Simulation summary

compound & symmetry & functional & bulk modulus K [GPa] \\
\hline
HfTeF2 & P4/mmm & TPSS & 84 \\